Calculated properties

MgZn7Se8 [F-43m], interstitial N, an ordered alloy; G0W0 from r2SCAN + r2SCAN relaxation energies (remark: a lower state may be missing; the host's gap may be too narrow; not converged with the cell's size; not checked against measurements); charge-state transition level (0/-) referenced to the VBM: 1.93 eV
α-Al2O3 [R-3c], interstitial Ni, net spin 2 μB at charge +2 and 1 μB at charge +1; r2SCAN meta-GGA (remark: this method missed its lab check); charge-state transition level (2+/+) referenced to the VBM: 3.84 eV; charge-state transition level (2+/+) under the CBM: 3.31 eV